According to the study of a defect (r2SCAN, against HSE06's band edges), carbon incorporated on the nitrogen sublattice (C_N) in barium molybdenum nitride Ba3MoN4 (space group Pbca) has an E_form (mid-gap Fermi level, growth conditions favoring the defect) of 1.51 eV.
At the r2SCAN level, the (0001) facet of molybdenum osmium iridium boride MoOsIrB (space group P-3m1) shows a surface energy σ of 1.61 J/m^2.
According to r2SCAN, the samarium zirconium nitride Sm5ZrN6 (space group P63/mmc) has a theoretical density of 8.37 g cm⁻³, a decomposition energy ΔEd (compound minus competing phases) of 75 meV per atom and a N(EF) of 0.12 per eV per atom.
At the r2SCAN level, Ti2TaSiB2 (space group Cmcm) shows a formation enthalpy of -0.79 eV per atom.
At the r2SCAN+rVV10, against HSE06's band edges level, an interstitial hydrogen atom (H_i) in copper indium telluride CuIn5Te8 (space group P-42m) shows a donor ionisation energy (EC − ED) of 0.22 eV, an acceptor energy level EA measured from the top of the valence band of 0.86 eV, an ionization energy of the deepest defect level, measured from the nearer band edge of 0.22 eV and an E_f(H_i⁺, EF = E_VBM) of 0.77 eV.
At the r2SCAN level, L21 ScCu2Al shows a bulk elastic modulus of 119 GPa.
According to r2SCAN, intermetallic Hf6MnOs5(1 2 3) surface (space group Immm) (spin-paired calculation) has a surface energy σ of 2.90 J/m^2.
At the r2SCAN level, the (010) surface of Ba2IrAu2 (space group Cmcm) shows a workfunction of 1.94 eV.
According to r2SCAN, Li2ZnGeO4 (space group Pc) has a net spin moment of 0.00 μB per atom.
At the r2SCAN+U level, Li2PbW2TeO12 (space group P2/c) shows a net spin moment of 0.00 μB per atom.
At the r2SCAN level, intermetallic Eu2Co17 (space group R-3m) shows a net spin moment of 0.82 μB per atom.
At the r2SCAN level, intermetallic Pd2Cu8AgAu13 (space group Cmmm) shows a formation enthalpy of -0.08 eV per atom.